Calculated properties

With r²SCAN, we obtain for Sn3SSeTe (C2) a unit-cell edge length a of 7.446 angstrom, a lattice parameter b of 13.23 angstrom, a c-axis lattice parameter of 4.244 angstrom, a mass density of 5.747 g/cm^3 and an avg. NN distance rNN of 2.866 angstrom.